{"compound": "Ni adatom on a free-standing 1H-MoTe2 monolayer containing a single top-layer Te vacancy", "method": "rev-vdW-DF2 on r2SCAN+rVV10 geometries", "remark": "not checked against measurements", "energy barrier for penetration through the sheet from above, measured from the landing site [eV]": 0.88, "penetration barrier from below, relative to the landing site [eV]": 0.16}
{"compound": "amorphous mixed oxide of indium, gallium and zinc in the atomic proportions 10:1:1", "system": "O atom (bonded to 3 In and 1 Ga; 3.03 Å from the defect) at an O vacancy (charge 0; the missing O was bonded to 2 In and 1 Ga; nearest metals In at 1.7 Å, In at 1.8 Å, Ga at 2.2 Å, In at 3.6 Å and Zn at 3.8 Å)", "method": "DFT (r2SCAN)", "remark": "such values missed their lab check; a learned potential made the glass; it may ionize in a larger cell", "¹⁷O QCC (C_Q) [MHz]": -2.27, "asymmetry parameter η of the electric field gradient tensor": 0.42}